First-principles data

With r2SCAN, we obtain for ScTiCoZn (F-43m) a density ρ of 5.72 g/cc, a formation energy with respect to competing phases of 137 meV/atom, a cohesion energy of 3.99 eV per atom and a N(E_F) of 0.53 per eV per atom.
Calculations on VZrPbAgO6 (#160) with r2SCAN yield a density ρ of 7.19 g/cc, a formation energy with respect to competing phases of 153 meV/atom and a cohesion energy of 5.52 eV per atom.
Calculations on AlSiS (#166) with r2SCAN+D4 yield a density ρ of 2.25 g/cc and a formation energy with respect to competing phases of 23 meV/atom.
Calculations on the potassium barium nickel oxide K2BaNiO3 (#123) with r2SCAN+U yield a density ρ of 3.85 g/cc and a formation energy with respect to competing phases of 28 meV/atom.
Calculations on Cs4Hg3Cd3Te6S2 (C2) (no spin) with r2SCAN yield a density ρ of 5.64 g/cc and a cohesion energy of 2.28 eV per atom.
Calculations on the lithium titanium selenide Li2TiSe3 (#12) with r2SCAN+rVV10 yield a density ρ of 4.39 g/cc, a formation energy with respect to competing phases of -5 meV/atom and a cohesion energy of 4.08 eV per atom.
With r2SCAN+rVV10, we obtain for C22H3 (#2) a density ρ of 2.16 g/cc, a formation energy with respect to competing phases of 40 meV/atom, a cohesion energy of 7.06 eV per atom and a N(E_F) of 0.00 per eV per atom.
With r2SCAN+U, we obtain for the niobium vanadium oxide Nb2V4O9 (#158) a density ρ of 5.37 g/cc and a formation energy with respect to competing phases of 12 meV/atom.
With r2SCAN, we obtain for YScH2O2 (P-4m2) a density ρ of 4.23 g/cc, a formation energy with respect to competing phases of 52 meV/atom and a cohesion energy of 5.50 eV per atom.
Calculations on CaLa2CeN4 (C2/m) with r2SCAN yield a density ρ of 6.21 g/cc, a formation energy with respect to competing phases of 30 meV/atom and a cohesion energy of 5.63 eV per atom.
Calculations on intermetallic K14Cu30Au15 (#123) with PBEsol yield a density ρ of 7.89 g/cc, a formation energy with respect to competing phases of 84 meV/atom and a N(E_F) of 0.21 per eV per atom.
Calculations on intermetallic In2Sn3Bi2 (#58) with r2SCAN+rVV10 yield a density ρ of 8.33 g/cc, a formation energy with respect to competing phases of 138 meV/atom, a cohesion energy of 2.85 eV per atom and a N(E_F) of 0.44 per eV per atom.
With r2SCAN, we obtain for intermetallic Ta3Re2Au5 (#123) a density ρ of 18.49 g/cc, a formation energy with respect to competing phases of 68 meV/atom, a cohesion energy of 5.77 eV per atom and a N(E_F) of 0.44 per eV per atom.
With r2SCAN+rVV10, we obtain for the silver copper tantalum telluride AgCu2TaTe4 (#111) a density ρ of 6.96 g/cc, a formation energy with respect to competing phases of -6 meV/atom and a cohesion energy of 4.00 eV per atom.
Calculations on Ho2Rh3Ge (R-3m) with r2SCAN yield a density ρ of 11.34 g/cc, a formation energy with respect to competing phases of -18 meV/atom and a N(E_F) of 0.52 per eV per atom.
Calculations on V2RhIn5Zn4O18 (#12) with r2SCAN yield a density ρ of 6.34 g/cc, a formation energy with respect to competing phases of 17 meV/atom and a cohesion energy of 4.67 eV per atom.